First-principles data

formula  system  method  remark  result
hydroxylated α-Al$_{2}$O$_{3}$(0001) termination with 15.3 μ-OH/nm²  W atom (in Cl3HOW; bonded to O and 3 Cl, and to 3 O of the surface) of the adsorbed product of the step O-WCl4* + H2O → O-WCl3(OH)* + HCl (earlier: WCl5 binds at O-H and loses Cl as HCl), areal coverage of 0.73 per square nanometer  PBEsol ΔSCF on r2SCAN+rVV10 geometries  its lab check passed, but had no case like this; its calibration, in a metal, may not carry over; the product may have lower forms; about the mean of a spin-split line; less sure for a transition metal in a compound  binding energy E$_{b}$ of the tungsten 4f7/2 level with respect to the vacuum level of the surface without adsorbates (calibrated to one measured line) 38.37 eV
bare W(110)  surface W atom (bonded to 10 W, and to 2 C and Ru of the adsorbate; level with the adsorbate-free surface's top heavy atom) beside intact adsorbed (2,4-dimethylpentadienyl)(ethylcyclopentadienyl)ruthenium, coverage 0.88 per nm²  PBEsol ΔSCF on r2SCAN+rVV10 geometries  its lab check passed, but had no case like this; partly dissociated, with a bond stretched by over 18%  W 4f7/2 core-level binding energy relative to E$_{F}$ (calibrated against one experimental peak) 31.29 eV; binding energy offset of the tungsten 4f7/2 photoemission peak from the substrate's own peak -0.10 eV
bare cubic TaN(100), distorted  W atom (bonded to 5 Cl, and to N and 2 Ta of the surface) of intact adsorbed WCl5, coverage 0.65 per nm²  PBEsol ΔSCF on r2SCAN+rVV10 geometries  its lab check passed, but had no case like this; the thin slab distorts; the surface is metastable, as it has a lower form; the slab is probably too thin, so it may be 0.4 eV off; its calibration, in a metal, may not carry over; less sure for a transition metal in a compound  W 4f7/2 core-level binding energy relative to E$_{F}$ (calibrated against one experimental peak) 31.98 eV
α-cristobalite SiO$_{2}$(101) surface with 4.9 single silanol groups per nm²  W atom (in CH3F4W; bonded to 4 F and C, and to O of the surface) of the adsorbed product of the step O-WF5* + AlMe3 → O-WMeF4* + AlMe2F (earlier: WF6 binds at O-H and loses F as HF), areal coverage of 0.61 per square nanometer  HSE06 ΔSCF on r2SCAN+rVV10 geometries  its lab check passed, but had no case like this; its calibration, in a metal, may not carry over; the product may have lower forms; less sure, as electrons probably drifted into a level that the hole pulls down; functionals disagree widely; less sure for a transition metal in a compound  binding energy E$_{b}$ of the tungsten 4f7/2 level with respect to the vacuum level of the surface without adsorbates (calibrated to one measured line) 43.54 eV
clean (100) surface of copper  W atom (in C5O5W; bonded to 5 C, and to 4 Cu of the surface) of reacted W(CO)6 (split into C5O5W (on Cu) and CO (on Cu)), areal coverage of 0.99 per square nanometer  PBEsol ΔSCF on r2SCAN+rVV10 geometries  its lab check passed, but had no case like this; its calibration, in a metal, may not carry over; other products may be lower; less sure for a transition metal in a compound  W 4f7/2 core-level binding energy relative to E$_{F}$ (calibrated against one experimental peak) 31.28 eV
bare AlN (10$\bar{1}$0) substrate  W atom (bonded to 6 C) of intact adsorbed W(CO)6, areal coverage of 1.08 per square nanometer  PBEsol ΔSCF on r2SCAN+rVV10 geometries  its lab check passed, but had no case like this; its calibration, in a metal, may not carry over; at best metastable, as a reacted form is lower; a bond of the surface opens; less sure for a transition metal in a compound  binding energy E$_{b}$ of the tungsten 4f7/2 level with respect to the vacuum level of the surface without adsorbates (calibrated to one measured line) 35.54 eV
amorphous Al2O3 between W(110) electrodes with 6.2 more O per nm²  W atom (bonded to 2 O at 2.18 to 2.26 Å and 10 W at 2.65 to 3.21 Å; 3.6 Å from the defect's centre; in the electrode's outer plane) at F on O's site (1.8 Å into the amorphous Al2O3 from the electrode's outer plane) in a stack  PBEsol ΔSCF on r2SCAN geometries  atoms' shifts narrowly missed their lab check; one small model of the interface; the stack has a lower, rebuilt form; includes a wider rearrangement of the stack; atoms move off their sites  Fermi-level-referenced W 4f7/2 binding energy (calibrated with one measured line) 31.30 eV; W 4f binding energy shift with respect to the average peak position within the electrode without the defect 0.14 eV; ΔE$_{init}$(W 4f) relative to the mean binding energy inside the electrode of the defect-free cell 0.27 eV; ΔE$_{B}$(W 4f), final-state component, with zero at the mean line inside the electrode of the defect-free stack -0.13 eV